Simulation summary

- trigonal O6SbScTi in P-31c, point defect Ti_Sb, growth conditions giving the lowest defect formation energy: r2SCAN with HSE06 band edges ΔE_f(q = 0) with the Fermi energy at the VBM 1.36 eV, ΔE_f(q = -1) with the Fermi energy at the VBM 2.23 eV
- orthorhombic Al3GaN4 in Pmn21, point defect Fe_Ga, growth conditions giving the lowest defect formation energy: r2SCAN with HSE06 band edges ΔE_f(q = +3) with the Fermi energy at the VBM 0.46 eV, ΔE_f(q = +2) with the Fermi energy at the VBM 0.31 eV
- monoclinic BiO6ScSr2 in P21/c, point defect V_Bi, growth conditions giving the lowest defect formation energy: r2SCAN with HSE06 band edges ΔE_f(q = +3) with the Fermi energy at the VBM 1.47 eV, ΔE_f(q = +2) with the Fermi energy at the VBM 3.00 eV, ΔE_f(q = 0) with the Fermi energy at the VBM 6.79 eV, ΔE_f(q = -1) with the Fermi energy at the VBM 8.54 eV
- hexagonal Ba3C3IrN3 in P63/m, point defect V_N, growth conditions giving the lowest defect formation energy: r2SCAN with HSE06 band edges ΔE_f(q = +1) with the Fermi energy at the VBM 0.75 eV
- anhydrite (calcium sulphate), point defect Mg_Ca, growth conditions giving the lowest defect formation energy: r2SCAN with HSE06 band edges ΔE_f(q = +1) with the Fermi energy at the VBM -0.26 eV
- monoclinic Hf3N2O3 in Cm, point defect C_N, 2a site (0.62, 0, 0.69), most favorable growth conditions for the defect: r2SCAN with HSE06 band edges (remark: further charges may be stable) ΔE_f(q = +2) with the Fermi energy at the VBM 0.04 eV
- orthorhombic CH10AlFN2O6P2 in Cmcm, point defect S_F, at the chemical potentials of the host's decomposition phases: r2SCAN+rVV10 with HSE06 band edges ΔE_f(q = +2) with the Fermi energy at the VBM 0.08 eV
- LiMg4Os2H13 in P63/mmc, interstitial Os, in equilibrium with the phases into which the crystal would decompose: r2SCAN with HSE06 band edges (remark: further charges may be stable) ΔE_f(q = -2) with the Fermi energy at the VBM 9.22 eV
- orthorhombic BaNiO2 in Cmcm, point defect Ba_i, growth conditions giving the lowest defect formation energy: r2SCAN with HSE06 band edges (remark: further charges may be stable) ΔE_f(q = +2) with the Fermi energy at the VBM 2.04 eV, ΔE_f(q = +1) with the Fermi energy at the VBM 3.59 eV
- monoclinic N2O3Zr3 in Cm, vanadium incorporated on the Zr sublattice, 2a site (0.67, 0, 0.19), most favorable growth conditions for the defect: r2SCAN with HSE06 band edges (remark: further charges may be stable) ΔE_f(q = +1) with the Fermi energy at the VBM 0.30 eV
- rhombohedral BaO2Sr in R-3m, point defect K_Ba, growth conditions giving the lowest defect formation energy: r2SCAN with HSE06 band edges ΔE_f(q = 0) with the Fermi energy at the VBM 0.62 eV, ΔE_f(q = -1) with the Fermi energy at the VBM 1.31 eV
- tetragonal Hf3O8Ti in I-42m, point defect Gd_Hf, 2a site (0, 0, 0), most favorable growth conditions for the defect: r2SCAN with HSE06 band edges ΔE_f(q = -1) with the Fermi energy at the VBM 2.55 eV
- tetragonal hafnium titanate in I41/a, point defect Ti_i, growth conditions giving the lowest defect formation energy: r2SCAN with HSE06 band edges (remark: further charges may be stable) ΔE_f(q = +1) with the Fermi energy at the VBM -0.78 eV
- α-PbO2-type GeO2 in Pbcn, C on O's site, in the growth that favours it most: r2SCAN with HSE06 band edges ΔE_f(q = +4) with the Fermi energy at the VBM -3.33 eV, ΔE_f(q = +3) with the Fermi energy at the VBM -1.63 eV, ΔE_f(q = +2) with the Fermi energy at the VBM -0.02 eV
- orthorhombic yttrium oxyfluoride in Pnma, point defect V_F, growth conditions giving the lowest defect formation energy: r2SCAN with HSE06 band edges (remark: further charges may be stable) ΔE_f(q = 0) with the Fermi energy at the VBM 0.73 eV
- tetragonal Li8N2Se in I41md, point defect C_N, growth conditions giving the lowest defect formation energy: r2SCAN with HSE06 band edges ΔE_f(q = +2) with the Fermi energy at the VBM -0.34 eV
- trigonal barium tetragermanate in P321, point defect Ba_i, growth conditions giving the lowest defect formation energy: r2SCAN with HSE06 band edges (remark: The perfect crystal gains by a distortion that a defect or a carrier set off in another calculation, so it is probably unstable at 0 K, and these numbers are for the undistorted form) ΔE_f(q = +2) with the Fermi energy at the VBM -3.77 eV
- wolframite-type gallium tantalate, point defect Ti_Ta, growth conditions giving the lowest defect formation energy: r2SCAN with HSE06 band edges (remark: further charges may be stable) ΔE_f(q = +3) with the Fermi energy at the VBM -0.60 eV, ΔE_f(q = +2) with the Fermi energy at the VBM 0.22 eV
- orthorhombic Cd2O3Zn in Imm2, point defect Zn_i, growth conditions giving the lowest defect formation energy: r2SCAN with HSE06 band edges (remark: further charges may be stable) ΔE_f(q = +2) with the Fermi energy at the VBM -2.11 eV, ΔE_f(q = +1) with the Fermi energy at the VBM -0.90 eV, ΔE_f(q = 0) with the Fermi energy at the VBM 0.35 eV
- monoclinic BrHK2O in P21/m, point defect Cl_O, growth conditions giving the lowest defect formation energy: r2SCAN with HSE06 band edges ΔE_f(q = +1) with the Fermi energy at the VBM 0.10 eV
- alpha-silicon nitride, point defect Mn_Si, Wyckoff 6c, x = 0.08, y = 0.51, z = 0, in the chemical potential limit that most favors the defect: r2SCAN with HSE06 band edges (remark: further charges may be stable) ΔE_f(q = +1) with the Fermi energy at the VBM 1.15 eV
- LaGaOS2 in Pbcm, S on O's site, in the growth that favours it most: r2SCAN with HSE06 band edges ΔE_f(q = 0) with the Fermi energy at the VBM 1.26 eV
- CaF2 in Pnma, interstitial Cu, in the growth that favours it most: r2SCAN with HSE06 band edges (remark: further charges may be stable) ΔE_f(q = +1) with the Fermi energy at the VBM -1.02 eV
- rhombohedral cadmium cyanamide in R-3m, point defect Cd_N, at the chemical potentials of the host's decomposition phases: r2SCAN with HSE06 band edges (remark: further charges may be stable) ΔE_f(q = +3) with the Fermi energy at the VBM 0.59 eV, ΔE_f(q = +2) with the Fermi energy at the VBM 1.76 eV
- rhombohedral indium gallium zinc oxide in R3m, point defect In_Zn, growth conditions giving the lowest defect formation energy: r2SCAN with HSE06 band edges (remark: further charges may be stable) ΔE_f(q = 0) with the Fermi energy at the VBM 0.23 eV
- monoclinic Ba2BiO6Sb, point defect H_i, growth conditions giving the lowest defect formation energy: r2SCAN with HSE06 band edges ΔE_f(q = +1) with the Fermi energy at the VBM -0.38 eV
- orthorhombic Ba2OSe in Pmn21, point defect N_Se, growth conditions giving the lowest defect formation energy: r2SCAN+rVV10 with HSE06 band edges ΔE_f(q = 0) with the Fermi energy at the VBM 1.24 eV
- tetragonal zirconium germanate in I41/a, point defect Cl_O, growth conditions giving the lowest defect formation energy: r2SCAN with HSE06 band edges ΔE_f(q = +1) with the Fermi energy at the VBM -0.81 eV
- γ-calcium orthogermanate, point defect Ge_i, growth conditions giving the lowest defect formation energy: r2SCAN with HSE06 band edges (remark: further charges may be stable) ΔE_f(q = +1) with the Fermi energy at the VBM 0.41 eV
- hexagonal Ba4Nb2O9 in P63/m, point defect Ti_Nb, growth conditions giving the lowest defect formation energy: r2SCAN with HSE06 band edges ΔE_f(q = 0) with the Fermi energy at the VBM 1.40 eV, ΔE_f(q = -1) with the Fermi energy at the VBM 2.82 eV
- BaAl4O7 in Pmn21, interstitial Ba, in the growth that favours it most: r2SCAN with HSE06 band edges (remark: further charges may be stable) ΔE_f(q = +2) with the Fermi energy at the VBM -5.04 eV, ΔE_f(q = +1) with the Fermi energy at the VBM 0.20 eV
- triclinic Bi4O11V2 in P-1, point defect Cl_O, Wyckoff position 2i (0.02, 0.76, 0.49), at the chemical potential limit that most favours the defect: r2SCAN with HSE06 band edges (remark: further charges may be stable) ΔE_f(q = +1) with the Fermi energy at the VBM -0.56 eV